DFT results

Crystal; Symmetry; Functional; Permittivity at 633 nm (ε1); Permittivity at 633 nm (ε2)
titanium tungsten germanide (Ti2WGe6); C222; DFT (r2SCAN); 14; 29